Calculated properties

| crystal | symmetry | case | theory | result | measured |
|---|---|---|---|---|---|
| Sr₄As₂Te | I4̄2d, #122 | - | DFT-HSE06 | computed least direct gap 2.22 eV | - |
| patronite VS₄ | C2/c, #15 | - | DFT-HSE06 | computed least direct gap 2.63 eV | band gap = 1.0 eV (approximate) |
| Sr6Y2Al4O15 | C2 | - | DFT-HSE06 | computed least direct gap 5.80 eV | - |
| La2MgO4 | Pnma | - | DFT-r2SCAN | computed least direct gap 3.76 eV | - |
| CuHfVO5 | P21/c | - | DFT-r2SCAN | computed least direct gap 0.90 eV | - |
| BiPaO₄ | I4₁/amd, #141 | - | DFT-HSE06 | computed least direct gap 3.78 eV; density 10.35 g/cm³; energy above competing phases 20 meV/atom | - |
| K₄TlAgS₄ | I222, #23 | - | DFT-HSE06 | computed least direct gap 2.36 eV; computed band gap with spin-orbit coupling 2.36 eV | - |
| ScF3 | Pnma | no spin | r2SCAN+U | computed least direct gap 6.56 eV | - |